Computed values

Compound; Case; Theory; Remark; Result
reaction Ru(C2H5)Cp(CO)2* → Ru(CH3CH)Cp(CO)2* + H* on Ru(0001) precovered with 3.8 NH per nm²; 1.59 nm² cell; rev-vdW-DF2; this method missed its lab check on clean surfaces' barriers; "intrinsic activation energy of the surface step, from the adsorbed reactant 0.63 eV; E_TS − E(gas-phase reactant) -1.71 eV; change in transition-state energy from the clean surface, with both energies relative to the gas 0.82 eV"
the reaction CuO(Cp)* → Cu(Cp)* + O* on Cu(111); -; r²SCAN+rVV10//rev-vdW-DF2; "the same calculation in rev-vdW-DF2 missed its lab check; the saddle has no imaginary mode on a rigid slab"; intrinsic activation energy of the surface step, from the adsorbed reactant 0.34 eV